DFT results

Compound & Space group & System & Theory & Remark & Result \\
\hline
the gas-phase dissociative ionization e⁻ + ZrCl4(CO) → ZrCl4⁺ + CO + 2 e⁻ & - & - & B2GP-PLYP-D3(BJ)//ωB97X-D3(BJ) & not checked against measurements & 0 K thermochemical threshold energy 11.58 eV \\
amorphous mixed oxide of indium, gallium and zinc in the atomic proportions 3:1:2 & - & O atom (bonded to 2 In, 1 Ga and 1 Zn; to 1 In, 1 Ga and 2 Zn without the defect; 2.26 Å from the defect) at an O vacancy holding two H (charge 0; as two H on metals; the missing O was bonded to 1 In, 1 Ga and 2 Zn; nearest metals Zn at 1.9 Å, Ga at 1.9 Å, Zn at 2.2 Å, In at 2.8 Å and Ga at 3.4 Å) & HSE06 on r2SCAN geometries & such values missed their lab check; a learned potential made the glass & ¹⁷O C_Q 4.19 MHz \\
amorphous Ta2O5 with 4.7 OH per nm² & - & reaction O-H* + Si(nPr)(OMe)3 → O-Si(nPr)(OMe)2* + MeOH (Si(nPr)(OMe)3 = trimethoxy(propyl)silane), 1.27 nm² cell & optB88-vdW//r2SCAN+rVV10 & not checked against measurements; one patch of a glass that a learned potential made; the slab has a lower form & reaction energy between isolated reactants and isolated products, surface annealed -1.48 eV \\
W & Pm-3n & H trapped at a vacancy, the lowest of the inequivalent W sites & r2SCAN+rVV10 on rescaled r2SCAN geometries & not checked against measurements & base-10 logarithm of the number of vacancies per host atom needed to bind half of the hydrogen atoms at 100 °C -13.7; base-10 logarithm of the number of vacancies per host atom needed to bind half of the hydrogen atoms at 400 °C -7.6; base-10 logarithm of the number of vacancies per host atom needed to bind half of the hydrogen atoms at 800 °C -4.8 \\
low-density a-InGaZnO$_4$ model with ρ = 4.75 g·cm⁻³ & - & In atom (bonded to 5 O; 3.33 Å from the defect) at interstitial H (charge -1; as a hydroxyl; nearest metals Ga at 2.5 Å, Zn at 2.5 Å, Ga at 2.9 Å, Zn at 2.9 Å and Zn at 3.2 Å) & DFT-r2SCAN & not checked against measurements; a learned potential made the glass; metals trap two of the electrons, and in HSE06 such forms are almost never as stable as charge +1; includes a lasting rearrangement of the glass; without the cell's charged background, about 0.2 eV higher per unit of positive charge; with the core hole its sign may differ & In 1s XPS binding energy shift (initial-state approximation) referenced to the mean of all In sites in the defect-free film 0.17 eV; initial-state In 1s core-level binding energy shift relative to the same atom in the defect-free structure 0.15 eV \\
YPtP & P$\bar{6}$m2 & r2SCAN lattice parameters and atomic positions & LAK & - & (ρ₀λ)_a, constant mean free path 19.7 ×10⁻¹⁶ Ω m²; ρλ along the c axis at constant λ 16.8 ×10⁻¹⁶ Ω m²; ρλ (constant λ, from direction-averaged σ) 18.6 ×10⁻¹⁶ Ω m² \\
unsupported (10$\bar{1}$0) slab of corundum-type α-Al$_2$O$_3$ (space group R$\bar{3}$c) containing 6 cation layers & - & bare slab, Miller indices for a 4.8 × 4.8 × 13.0 Å cell & r2SCAN+rVV10 & the same calculation in HSE06 missed its lab check; the k-mesh can miss a band edge & depth of the bulk valence band maximum below the average of the two surface vacuum levels 8.06 eV \\
reaction Hf(Cp)* + H* → Hf* + CpH* on Si-terminated HfSi(210) (axes b < c < a) & - & - & RPBE//rev-vdW-DF2 & only an estimate, as no saddle converged & E$_{act}$ vs. separately adsorbed reactants 3.03 eV \\
gaseous InMe2(AsH3)⁺ & - & singlet, cation of: (arsine)dimethylindium & ωB97X-D3(BJ) & - & zero-point energy 2.631 eV \\
[AgI$_3$]²⁻ in aqueous solution & - & trigonal planar, singlet & B3LYP-D4/C-PCM with 12 explicit outer waters & - & mean Ag–I bond distance 2.840 Å; number of solute–H···OH₂ hydrogen bonds to the outer waters 0.00; number of H-bonds accepted from outer-shell waters 8 \\
clean Ru(0001) surface & - & tricarbonyl(1,3-cyclohexadiene)ruthenium adsorbed on a full inhibitor layer of acetic acid (bound by AcOH → C2H3O2* + ½ H2; 7.6 per nm²), less one molecule per cell,, 1.57 nm² of surface per supercell & transition-state theory on optB88-vdW//r2SCAN+rVV10 & not checked against measurements; with estimated vibrations & decadic logarithm of the molecular desorption rate constant in s⁻¹ at 150 °C 11.9 \\
the reaction HI* → H* + I* on Co(0001) & - & - & rev-vdW-DF2 & not checked against measurements & reaction energy relative to isolated adsorbed species, without coadsorbate interactions -2.08 eV \\